SevenNet-0 (machine-learned potential) run on ordered Sn0.2Ge0.4Si0.4 (Imm2) finished: average volume per atom = 24.3 Å^3/atom